According to BLYP, the (11-20) surface of RuIr in P-6m2 (5.4 Å film) (remark: doubtful: it includes the strain energy of another functional's geometry) has a γ_surf of 2.38 J m⁻².

According to MACE-MPA-0 (machine-learned potential), ZrMoIr2Si2 in Pmc2_1, no. 26 has a minimum optical phonon frequency ω_min at the Γ point (imaginary modes negative) of 88.68 1/cm.

According to rev-vdW-DF2, a sheet of alpha-MoO3 in Pnma (2 layers) has a directionally averaged hole effective mass (harmonic mean) of 1.190 m0.

At the LDA level, GaAlAsSb in R3m shows a mean atomic volume of 25.1 Å3/atom.

According to PET-MAD-S 1.6 (machine-learned potential), the (10-10) surface of K2PtF6 in P-3m1, no. 164 (15.3 Å thick film) has a γ_surf of 0.28 J m⁻².

According to r²SCAN+D3(BJ)-ATM, a nanosheet of Ga2TeSe in R3m, no. 160 (2 ML) (remark: doubtful) has an EA of 3.65 eV.

According to optB88-vdW, the (110) surface of MoGeSi in I4mm, no. 107 (9.3 Å thick film) has a calculated band-gap energy of 0.00 eV.

According to PBEsol, SnSi2Ge3 in I-4m2, no. 119 (+1% biaxial strain in the (001) plane) has a calculated highest occupied to lowest unoccupied eigenvalue gap of 0.100 eV.

According to r2SCAN, Ge replacing Al in ScAlO3 in R32, no. 155 (1 of 8 replaced) has a unit-cell edge length a of 5.111 Å, a unit-cell parameter c of 13.61 Å, an average distance from the impurity site to the 6 nearest atoms of 2.073 Å and a relative change in volume per atom of 1.644 %.

At the HSE06@PBE level, the (110) surface of thortveitite-type In2Si2O7 (5.2 Å thick film) shows a calculated band-gap energy of 3.95 eV.

According to LDA, the (100) surface of SnSi in Pmma (6.4 Å film, hydrogen-capped) has a surface energy referenced to the bulk and molecular H2 of 0.101 J m⁻².

According to PBE, the (100) surface of Mg4PdZn in C2/m, no. 12 (5.0 Å thick film) has an E_vac − EF of 3.53 eV.